Calculated properties

HSE06 on r2SCAN geometries gives an O atom (neighbours Ga at 1.83 Å (which has 4 O), Ga at 1.92 Å (4 O), Ga at 1.98 Å (5 O); 1.82 Å from the defect) at an O vacancy (charge +2; the missing O was bonded to 3 Ga; nearest metals Ga at 2.0 Å, Ga at 2.2 Å, Ga at 2.6 Å, Ga at 3.1 Å and Ga at 3.4 Å) in amorphous Ga2O3 (remark: such values missed their lab check; a learned potential made the glass) a ¹⁷O QCC (C_Q) of 6.66 MHz and an electric-field-gradient (EFG) asymmetry η of 0.14.